At the DFT-r2SCAN level, the Ge_P defect in ZB InP (defect charge of -1) shows an on-site force constant of Ge (in any direction) of 11.2 eV/Å².